## rhombohedral Ta7W in R-3m
DFT (r2SCAN) results
K_0: 213 GPa